First-principles data

evGW0 gives trigonal Ba2Sr4Al3Sb3O18 [#164] a calculated band gap of 4.91 eV.
HSE gives hexagonal Be4Nb4N7 (beryllium niobium nitride) [#176] a calculated band gap of 0.68 eV.
G0W0 with spin-orbit coupling gives rhombohedral TlAl3(BO3)4 [#155] a calculated band gap of 4.31 eV.
HSE gives orthorhombic MgCd2O3 (magnesium cadmium oxide) [#71] a calculated band gap of 1.77 eV.
r2SCAN+rVV10 predicts that orthorhombic PtSnS (platinum tin sulfide) [#29] has a calculated band gap of 0.78 eV.
HSE predicts that cubic CsKSi2 (cesium potassium silicide) [#195] has a calculated band gap of 1.75 eV.
G0W0 with spin-orbit coupling gives trigonal PbAs2O6 [#162] a calculated band gap of 4.51 eV.
r2SCAN0 gives MnAl7Nb7WO32 [Pm] a calculated band gap of 3.51 eV.